| Crystal | Case | Functional | Remark | Result |
|---|---|---|---|---|
| bare monoclinic HfO2(-111) | O atom (bonded to C, and to Hf of the surface; one of 2 alike) of intact adsorbed CO2, coverage 0.76 per nm² | HSE06 ΔSCF on r²SCAN+rVV10 geometries | its lab check passed, but had no case like this | O 1s XPS binding energy referred to the vacuum level of the surface before adsorption and calibrated to a single measured peak 536.73 eV; O 1s binding energy shift relative to the substrate peak 1.25 eV |
| amorphous SiO2 with 4.1 OH per nm² | surface O atom (bonded to Si, and to B of the adsorbate; 0.4 Å below the adsorbate-free surface's top heavy atom) beside the adsorbed product of the step O-H* + BCl3 → O-BCl2* + HCl, coverage 0.69 per nm² | PBEsol ΔSCF on r²SCAN+rVV10 geometries | its lab check passed, but had no case like this; one small patch, and a learned potential made the glass; the surface is metastable, as it has a lower form; the product may have lower forms | O 1s XPS binding energy referred to the vacuum level of the surface before adsorption and calibrated to a single measured peak 538.87 eV; O 1s binding energy shift relative to the substrate peak 0.71 eV |
| hydroxylated α-Al2O3(0001) (15.3 bridging OH/nm²) | O atom (in C8H8O2Ru; bonded to C; one of 2 alike) of the adsorbed product of the step Ru(chd)(CO)3 → Ru(chd)(CO)2* + CO (chd = 1,3-cyclohexadiene), adsorption density 0.73 nm⁻² | r²SCAN ΔSCF on r²SCAN+rVV10 geometries | its lab check passed, but had no case like this; the product may have lower forms | O 1s XPS binding energy referred to the vacuum level of the surface before adsorption and calibrated to a single measured peak 537.34 eV; O 1s binding energy shift relative to the substrate peak 3.10 eV; O 1s CLS in the initial-state approximation, relative to the substrate peak 3.18 eV; O 1s final-state shift vs. the substrate line -0.08 eV |
| bare amorphous InGaZnO4 | O atom (bonded to 2 H, and to Zn of the surface; donating an H bond to O) of intact adsorbed H2O, coverage 0.86 per nm² | HSE06 ΔSCF on r²SCAN+rVV10 geometries | its lab check passed, but had no case like this; one small patch, and a learned potential made the glass; at best metastable, as a reacted form is lower | O 1s XPS binding energy referred to the vacuum level of the surface before adsorption and calibrated to a single measured peak 539.64 eV; O 1s binding energy shift relative to the substrate peak 3.59 eV |